| formula | space group | method | result |
|---|---|---|---|
| In₈SiO₁₄ | Pmc2₁ | DFT-r2SCAN | ρ_calc 5.61 g cm⁻³; energy above the convex hull of competing phases 230 meV/atom; cohesive energy per atom 4.55 eV per atom |
| Mn₂GeO₆ | P-31m | DFT-r2SCAN | ρ_calc 5.71 g cm⁻³; energy above the convex hull of competing phases 75 meV/atom; cohesive energy per atom 4.91 eV per atom |
| MnPd3O6 | P2/m | r2SCAN+U | ρ_calc 7.23 g cm⁻³; energy above the convex hull of competing phases 11 meV/atom; density of states at the Fermi level 0.11 per eV per atom |
| ZrOsSi | Pnma | DFT-r2SCAN | ρ_calc 10.58 g cm⁻³; energy above the convex hull of competing phases 5 meV/atom; cohesive energy per atom 7.07 eV per atom; density of states at the Fermi level 0.13 per eV per atom |
| AlSiSe3 | P-31m | r2SCAN+rVV10 | ρ_calc 4.25 g cm⁻³; energy above the convex hull of competing phases 1 meV/atom; cohesive energy per atom 4.06 eV per atom |
| Nd6C3F2 | C2/m | DFT-HSE06 | ρ_calc 6.93 g cm⁻³; energy above the convex hull of competing phases 15 meV/atom |
| bismuth iron oxide Bi₂FeO₆ | P2₁/m | DFT-r2SCAN | ρ_calc 7.53 g cm⁻³; energy above the convex hull of competing phases 74 meV/atom; cohesive energy per atom 4.05 eV per atom |
| barium zirconium borate | R-3c | DFT-r2SCAN | ρ_calc 4.37 g cm⁻³; energy above the convex hull of competing phases -24 meV/atom; cohesive energy per atom 6.89 eV per atom |
| orthorhombic yttrium indate | - | DFT-r2SCAN | ρ_calc 6.47 g cm⁻³; energy above the convex hull of competing phases 44 meV/atom; cohesive energy per atom 5.83 eV per atom |
| Sr4LaO(BO3)3 | Cm | DFT-r2SCAN | ρ_calc 4.31 g cm⁻³; energy above the convex hull of competing phases 9 meV/atom; cohesive energy per atom 6.39 eV per atom |
| Ca4InO5 | I4/m | DFT-PBEsol | ρ_calc 4.27 g cm⁻³; energy above the convex hull of competing phases 98 meV/atom; density of states at the Fermi level 0.09 per eV per atom |
| MgCrV(PO₄)₂(OH)₂ | P-1 | r2SCAN+U | ρ_calc 3.33 g cm⁻³; energy above the convex hull of competing phases -14 meV/atom |
| yttrium copper tungsten oxide YCuW₂O₈ | P2/c | DFT-r2SCAN | ρ_calc 7.35 g cm⁻³; energy above the convex hull of competing phases 14 meV/atom; cohesive energy per atom 6.34 eV per atom |
| ZnNiSi2O6 | C2/c | DFT-r2SCAN | ρ_calc 4.28 g cm⁻³; energy above the convex hull of competing phases 17 meV/atom; cohesive energy per atom 5.62 eV per atom |
| ordered Hf₀.₈Zr₀.₂N | R3m | DFT-r2SCAN | ρ_calc 12.40 g cm⁻³; energy above the convex hull of competing phases 23 meV/atom; cohesive energy per atom 7.42 eV per atom; density of states at the Fermi level 0.31 per eV per atom |
| Li6MgSn2 | Pnnm | DFT-r2SCAN | ρ_calc 3.13 g cm⁻³; energy above the convex hull of competing phases 38 meV/atom; cohesive energy per atom 2.34 eV per atom; density of states at the Fermi level 0.11 per eV per atom |